According to TASK, manganese hafnium fluoride (MnHfF6) (Fm-3m) has a largest atomic spin magnetic moment of 4.720 μB.
According to HSE06, the rubidium hydrosulfide (010) surface (P2_1/m) (15.1-Å-thick slab) has a surface energy σ of 0.18 J/m².
According to LDA, IrAl3 intermetallic (P4_2/mnm) has a calculated E_gap of 0.00 eV.
At the vdW-DF2 level, hafnium titanium tantalum nitride (Hf3Ti4TaN8) (R-3m) shows a D(E) averaged from about 0.4 eV below to about 0.4 eV above E_F of 0.420 states/eV per atom.
According to PBEsol, Na2Sc2Ti3SnO12 (R3) (remark: doubtful) has a m_h* (harmonic average over directions) of 4.073 m0.
At the HSE06 level, Pd2AsTe (P-6m2) shows a D(E) averaged from about 0.2 eV below to about 0.2 eV above E_F of 0.456 states/eV per atom.
At the LDA level, the neutral Vac_Ca defect (site 2 of 3) in calcium yttrium sulfide (Ca5Y3S8) (R-3m) (32-atom simulation cell, with respect to the elemental phases) (remark: doubtful: it includes the strain energy of another functional's geometry) shows a ΔE_f of 2.68 eV.
According to PBEsol+DMFT, the C_N defect (site 5 of 8) in tungsten molybdenum chromium nitride (WMo2CrN4) (P3m1) (12.5% C substitution) has a long-time d-shell moment in the paramagnet (maximum over sites) of 0.469 μB and a maximum short-time (τ = 0) d-shell moment of 1.981 μB.
According to HSE06, the (001) surface of RuPS (P21/c) (5.4 Å film) has a calculated E_gap of 0.37 eV.
According to rev-vdW-DF2, La substituting for Nb (12-fold site) in Nb5Te4 (I4/m) (1 in 15) has a D(E) averaged from about 0.4 eV below to about 0.4 eV above E_F of 0.686 states/eV per atom.
According to LDA, the (100) surface of Nb3Rh7 intermetallic (C2/m) (13.7-Å-thick slab) has a workfunction of 4.36 eV.
According to PBEsol, the (11-20) surface of PtAuBi2 intermetallic (R-3m) (6.0-Å-thick slab) has a surface energy σ of 0.71 J/m².
According to MVS, the Y2CN2O2 (11-20) surface (P-3m1) (3.7-Å-thick slab) has an IP of 5.52 eV.
According to PBEsol+DMFT, the Sb_Ni defect (site 1 of 2) in cesium nickel fluoride (R3m) (1 in every 6 substituted) has a long-time d-shell moment in the paramagnet (maximum over sites) of 1.948 μB and a maximum short-time (τ = 0) d-shell moment of 1.962 μB.
At the r2SCAN+SOC level, IrO2 (Pa-3) shows a D(E) averaged from about 0.4 eV below to about 0.4 eV above E_F of 0.585 states/eV per atom.
At the MACE-MPA-0+D3(BJ) (machine-learned potential) level, Hf2TiS4Se2 (P-3m1) shows a compression modulus of 43 GPa.
According to HSE03, the (110) surface of Sc4PdAg3 intermetallic (P4/mmm) (11.8-Å-thick slab) has a workfunction of 3.55 eV.
According to r2SCAN, the (100) surface of MnCo (Pmma) (11.6 Å film) has a workfunction of 5.32 eV.
At the HSE06 level, MgCd2Te3 (P3m1) shows a calculated widest gap in the density of states around E_F of 1.874 eV and a calculated HOMO-LUMO energy gap ΔE_HL of 1.874 eV.
At the PBEsol level, Rh7Co2 (P-31m) (remark: not the ground state) shows a D(E) averaged from about 0.2 eV below to about 0.2 eV above E_F of 1.470 states/eV per atom, a spin polarisation of the electronic states near the Fermi level of 7.34 %, a G_VRH of 152.7 GPa, an E_Hill of 384.9 GPa, an elastic constant C11 of 506.1 GPa and an elastic constant C12 of 178.2 GPa.
According to r2SCAN+D3(BJ), the As_Se defect (site 4 of 7) in Hf2Zr3Se7Te3 (P1) (1 in every 14 substituted) has a D(E) averaged from about 0.4 eV below to about 0.4 eV above E_F of 0.155 states/eV per atom.
According to HSE06, the neutral Va_V defect (site 3 of 3) in hafnium vanadium aluminum carbide (HfV3Al2C2) (P3m1) (simulation box of 32 atoms) has a D(E) averaged from about 0.4 eV below to about 0.4 eV above E_F of 0.359 states/eV per atom.
At the PBEsol level, the (010) surface of Mg2Cd3STe4 (Cm) (6.7 Å film) shows a conduction band minimum below the vacuum level of 3.63 eV.
According to r2SCAN, the (110) surface of tin telluride (Sn5Te6) (C2/m) (12.4-Å-thick slab) has a surface energy σ of 0.19 J/m².